Computed values

DFT-r2SCAN gives CaBN (Cmcm, #63) a computed E_g of 0.00 eV.

DFT-r2SCAN gives Li₄MoTc₂O₁₂ (Pnma, #62) a magnetic moment of 0.00 μB/atom.

DFT-r2SCAN predicts that Y₁₂Pd₂Tl₃ (I4/mmm, #139) has a density of 6.43 g/cm^3, an energy above the convex hull of competing phases of 44 meV per atom, an atomisation energy per atom of 4.17 eV per atom and a N(E_F) of 0.87 per eV per atom.

DFT-HSE06 predicts that Cs4Pb4Sn5 (I4mm) has a computed E_g of 1.80 eV.

r2SCANh predicts that Li₄Ba₃Ge₂N₆ (C2/m, #12) has a magnetic moment of 0.00 μB/atom.

DFT-r2SCAN predicts that K₅Co₂S₆ (C2/m, #12) has a density of 2.23 g/cm^3, an energy above the convex hull of competing phases of 36 meV per atom and an atomisation energy per atom of 3.39 eV per atom.

r2SCAN+U predicts that Sc2V7O10 (P-1) has a ΔE_f of -2.57 eV per atom.

DFT-r2SCAN gives Cs2HgPdF6 (Fm-3m) (bands: r2scan) an energy width W of the d bands nearest the Fermi level of 1.38 eV, a magnitude of the largest tight-binding hopping matrix element of the frontier d bands of 0.134 eV and a spread of the on-site energies of the frontier d orbitals of 0.00 eV.

DFT-r2SCAN gives Ta₄CoSi (1 0 1) (I422, #97) (spin-restricted) an E_surf of 2.96 J/m2.

DFT-r2SCAN predicts that Zn₂Si₂BN₅ (P2₁, #4) has a cell volume per atom of 9.3 Å^3/atom.

DFT-r2SCAN gives Cs₆SrS₄ (P6₃mc, #186) a density of 3.66 g/cm^3 and an atomisation energy per atom of 3.05 eV per atom.

r2SCAN+D4 predicts that Ag₃PS₃ (R3m, #160) has a density of 5.27 g/cm^3.

DFT-r2SCAN predicts that HgZn2F6 (Pmn21) has a ΔE_f of -2.24 eV per atom.

HSEsol gives Cs₃Cu₃Sb₂ (P3̄m1, #164) a computed minimum vertical gap between the valence and conduction bands of 2.24 eV, a density of 4.21 g/cm^3 and an energy above the convex hull of competing phases of 60 meV per atom.

DFT-PBE gives Ta₅Ir₂B₁₂ (Immm, #71) (spin-restricted) a density of 13.13 g/cm^3, an atomisation energy per atom of 7.41 eV per atom and a N(E_F) of 0.26 per eV per atom.

DFT-r2SCAN predicts that Li₉Sm₃Tl₄ (C2, #5) has a ΔE_f of -0.27 eV per atom.

DFT-HSE06 gives KPdO (Cmme, #67) a computed E_g of 0.00 eV.

DFT-r2SCAN predicts that LaICl (C2/m) (remark: the magnetic order is undecided) has a largest site-resolved magnetic moment of 0.34 μ_B, a saturation magnetization of 0.00 T and an E(lowest non-FM order) − E(FM) of 0.0 meV per magnetic atom.

r2SCAN+D4 gives N₂S₅O₇ (P1, #1) a density of 2.11 g/cm^3 and an energy above the convex hull of competing phases of 240 meV per atom.

DFT-HSE06 gives rutile-type FeF₂ a magnetic moment of 0.00 μB/atom. Measurements on FeF2 (amorphous) find a saturation moment per atom of 1.3 μB (film, approximate; saturated at high field, below 21 K, magnetization).

r2SCAN+U gives Mn2V3O8 (C2/m) a computed E_g of 0.62 eV.

r2SCAN+U predicts that SrCo(BO₃)₂ (R3̄, #148) has a density of 4.10 g/cm^3 and an energy above the convex hull of competing phases of 105 meV per atom.

r2SCAN+rVV10 gives SrPdCl₆ (C2/c, #15) a ΔE_f of -1.49 eV per atom.

DFT-r2SCAN predicts that Ra₄Cu₃TeO₁₂ (C2/m, #12) has a computed minimum vertical gap between the valence and conduction bands of 0.88 eV.